Task: estimate the HSE06 hybrid DFT result for CrMoPAs3 in No. 8 (on the lattice of WMoPAs3).
Answer: computed band gap 0.00 eV